DFT results

In4CuAu [P4/mmm, #123], -0.5% equibiaxial strain in (110) by r2SCAN → min. optical phonon freq. at Γ (imag. as negative) 66.01 1/cm